Simulation summary

[r2SCAN meta-GGA] η-Nb3Fe3N [Fd-3m, no. 227]: intraband plasma frequency = 2.19 eV, Fermi-surface rms average of vF = 2.43 ×10⁵ m/s, ρ0λ product = 26.4 ×10⁻¹⁶ Ω m², spin polarization P of the electric current = 98 %
[r2SCAN meta-GGA] Ta15 W1 [Pm-3m, no. 221]: intraband plasma frequency = 7.85 eV, Fermi-surface rms average of vF = 6.03 ×10⁵ m/s, ρ0λ product = 5.05 ×10⁻¹⁶ Ω m²
[r2SCAN meta-GGA] Ba2Au6SnSi [R-3m]: intraband plasma frequency = 4.20 eV, Fermi-surface rms average of vF = 7.02 ×10⁵ m/s, ρ0λ product = 20.5 ×10⁻¹⁶ Ω m², minimum plasma energy ħω_p = 4.00 eV, Drude plasma energy (maximum over directions) = 4.30 eV, figure of merit ρλ along the optimal transport axis = 20.0 ×10⁻¹⁶ Ω m²
[r2SCAN meta-GGA] Au1 Cu4 Ni1 [C2/m, no. 12]: intraband plasma frequency = 6.21 eV, Fermi-surface rms average of vF = 6.80 ×10⁵ m/s, ρ0λ product = 9.07 ×10⁻¹⁶ Ω m², minimum plasma energy ħω_p = 5.93 eV, Drude plasma energy (maximum over directions) = 6.60 eV, figure of merit ρλ along the optimal transport axis = 8.39 ×10⁻¹⁶ Ω m²
[r²SCAN+rVV10] Ni1 Rh1 Sb6 [C2/m, no. 12]: intraband plasma frequency = 2.33 eV, Fermi-surface rms average of vF = 3.71 ×10⁵ m/s, ρ0λ product = 35.3 ×10⁻¹⁶ Ω m², minimum plasma energy ħω_p = 2.09 eV, Drude plasma energy (maximum over directions) = 2.52 eV, figure of merit ρλ along the optimal transport axis = 31.6 ×10⁻¹⁶ Ω m²
[r2SCAN meta-GGA] Ge1 Os1 Ti1 [Ima2, no. 46]: intraband plasma frequency = 1.57 eV, Fermi-surface rms average of vF = 2.28 ×10⁵ m/s, ρ0λ product = 50.7 ×10⁻¹⁶ Ω m², minimum plasma energy ħω_p = 1.19 eV, Drude plasma energy (maximum over directions) = 2.05 eV, figure of merit ρλ along the optimal transport axis = 31.1 ×10⁻¹⁶ Ω m²
[r2SCAN meta-GGA] Ir1 Ni2 Zr1 [P4/mmm, no. 123]: intraband plasma frequency = 4.11 eV, Fermi-surface rms average of vF = 3.63 ×10⁵ m/s, ρ0λ product = 12.7 ×10⁻¹⁶ Ω m², minimum plasma energy ħω_p = 3.87 eV, Drude plasma energy (maximum over directions) = 4.54 eV, figure of merit ρλ along the optimal transport axis = 9.06 ×10⁻¹⁶ Ω m²
[r2SCAN meta-GGA] ScCoNiP2 [I-4m2]: intraband plasma frequency = 2.08 eV, Fermi-surface rms average of vF = 2.11 ×10⁵ m/s, ρ0λ product = 33.1 ×10⁻¹⁶ Ω m², minimum plasma energy ħω_p = 1.77 eV, Drude plasma energy (maximum over directions) = 2.59 eV, figure of merit ρλ along the optimal transport axis = 25.7 ×10⁻¹⁶ Ω m²